| crystal | symmetry | method | incompressibility [GPa] |
|---|---|---|---|
| Ni2Cu7Be8Pb | #129 | r²SCAN | 101 |
| Si2OSeS2 | P-4n2 | r²SCAN | 16 |
| In5Te6 | C2/m | r2SCAN+rVV10 | 44 |
| Zr25Te48 | #143 | r²SCAN | 28 |
| BaSr4Zn2HfN6 | #129 | PBEsol | 79 |
| Na2PtCuAl4Ge2 | #99 | r²SCAN | 75 |
| Tl2Mg3Te4 | #164 | r2SCAN+rVV10 | 32 |
| Co2Al5 | #194 | r²SCAN | 139 |
| Mg5Pt6Tl | #123 | PBEsol | 136 |
| Mg3RuW4O16 | #2 | r2SCAN+U | 164 |
| Lu3Mg2GaHf2O12 | I41/acd | r²SCAN | 159 |
| Ga4SbAsP2 | Pmn21 | r2SCAN+rVV10 | 75 |
| Ba3Nb5O15 | P4/mbm | r²SCAN | 171 |
| La3Cu3Bi4 | I-43d | r2SCAN+rVV10 | 71 |
| Sc3As2S | #71 | r2SCAN+rVV10 | 98 |
| YFe3Co2 | #191 | r²SCAN | 137 |